Calculated properties

With transition-state theory on r2SCAN+rVV10, we obtain for the reaction [C6H6N]* + Hf(MeCp)2Me2 → Me* + [C6H6N]Hf(MeCp)2Me* (Hf(MeCp)2Me2 = dimethylbis(methylcyclopentadienyl)hafnium) at a full inhibitor layer of aniline (bound by aniline → C6H6N* + ½ H2; 1.9 per nm²), less one molecule per cell, on Ru(0001) (clean surface) (1.57 nm² supercell, gas pressure 10 Pa) (remark: not checked against measurements; from a constrained structure, not a true saddle; the true top may be higher; with estimated vibrations) a log10 of the forward prefactor in s⁻¹ at 250 °C, with the adsorbed state as the initial state of 13.1 and a lg(k/s⁻¹) for the reaction starting from the adsorbed state, 250 °C of 2.1.

Calculations on (cyclopentadienyl)tris(dimethylamido)hafnium adsorbed on a full inhibitor layer of 1,3-dimethylimidazol-2-ylidene (bound by IMe + H* → C5H9N2*; 0.8 per nm²) on amorphous HfO2 surface bearing 6.7 OH groups per nm² (in-plane cell area 1.19 nm²) with transition-state theory on HSE06-D3(BJ)//r2SCAN+rVV10 (remark: not checked against measurements; it binds more strongly between the inhibitors; one patch of a glass that a learned potential made; with estimated vibrations) yield a log10(k_des/s⁻¹) for molecular desorption at 150 °C of 7.2, a log10(k_des/s⁻¹) for molecular desorption at 250 °C of 10.2 and a log10(k_des/s⁻¹) for molecular desorption at 350 °C of 12.3.

With transition-state theory on optB88-vdW//r2SCAN+rVV10, we obtain for the reaction [C4H9S]* + Hf(NMe2)4 → NMe2* + [C4H9S]Hf(NMe2)3 (Hf(NMe2)4 = tetrakis(dimethylamido)hafnium) at a full inhibitor layer of butanethiol (bound by BuSH → C4H9S* + ½ H2; 5.3 per nm²), less one molecule per cell, on W(110) surface covered by half a monolayer of oxygen on triply coordinated sites in a (2×1) pattern (1.70 nm² supercell, gas pressure 10 Pa) (remark: not checked against measurements; from a constrained structure, not a true saddle; the reference layer relaxed to a lower form; with estimated vibrations) a lg(k/s⁻¹) for the reaction starting from the adsorbed state, 250 °C of -23.8.

Calculations on the reaction O-H* + Ru(EtCp)2 → O-Ru(EtCp)* + EtCpH (Ru(EtCp)2 = bis(ethylcyclopentadienyl)ruthenium) at a full inhibitor layer of tris(dimethylamino)(methyl)silane (bound by SiMe(NMe2)3 + H* → SiC5H15N2* + C2H7N; 1.4 per nm²) on amorphous SiO2 surface bearing 4.1 OH groups per nm² (1.45 nm² supercell, gas pressure 10 Pa) with transition-state theory on ωB97M-V//r2SCAN+rVV10 (remark: not checked against measurements; one patch of a glass that a learned potential made; the slab has a lower form; with estimated vibrations) yield a log10 k_des (k_des in s⁻¹) for the gaseous product at 250 °C of 6.1 and a log10 of the reaction probability per impingement at T = 250 °C of -24.5.